Crystal & Symmetry & Case & Theory & Remark & Result & expt. \\
\hline
monoclinic K$_2$MgZrS$_4$ & P2/m, no. 10 & - & DFT (PBEsol) & - & polycrystalline transverse sound velocity 3.175 km/s; Debye characteristic temperature from elastic data 371.8 K & - \\
orthorhombic SnHg$_3$Se$_2$Te$_2$ & Fmm2, no. 42 & - & DFT-LDA & without LO-TO splitting & maximum zone-center phonon frequency (no LO-TO splitting) 142 cm⁻¹ & - \\
scheelite-type calcium tungstate & - & [110], [001] shear strain component = +2.25% & HISS & - & calculated minimum direct energy gap 6.705 eV; total energy per atom referenced to zero strain 0.681 meV atom⁻¹; τ 0.742 GPa & - \\
monoclinic Ba$_2$Fe$_2$Rh$_2$BiAs$_3$ & C2, no. 5 & - & DFT (PBEsol) & without LO-TO splitting & maximum zone-center phonon frequency (no LO-TO splitting) 288 cm⁻¹ & - \\
B11 TiAu & P4/nmm & +3.38% shear strain between [110] and [001] & r2SCAN+SOC & - & calculated band gap 0.0 eV & - \\
MgCdO2 & R3m & at 4 GPa & DFT-LDA & doubtful & average high-frequency dielectric constant 4.647; long-wavelength refractive index n$_∞$ averaged over polarisation directions 2.156 & - \\
Cd2HgSe2S & Cm & - & r2SCANh+SOC & - & average volume per atom 28 A^3/atom & - \\
monoclinic magnesium sesquicarbide & C2/m, no. 12 & - & AFQMC & - & E$_{coh}$ 5.011 eV per atom & - \\
trigonal Ti$_3$SSe$_5$ & P3m1, no. 156 & - & GFN1-xTB (tight binding) & doubtful: it relaxed to a cell whose proportions differ from the given one's by over 8%; without LO-TO splitting & maximum zone-center phonon frequency (no LO-TO splitting) 275 cm⁻¹ & - \\
orthorhombic TiRhPdAg & Pmmm, no. 47 & - & optPBE-vdW & - & enthalpy of formation -0.4 eV per atom & - \\
YCo2P2 & I4/mmm & -2.4% biaxial strain in the (100) plane, other dimensions held & DFT (PBEsol) & - & lowest zone-center optical phonon frequency (negative if imaginary) 192.8 cm⁻¹ & - \\
Sc2O2S & P-3m1 & - & DFT (PBEsol) & - & enthalpy of formation -3.1 eV per atom & Sc2O2S (hexagonal, P63/mmc): formation enthalpy -3.789 eV/atom (298 K) \\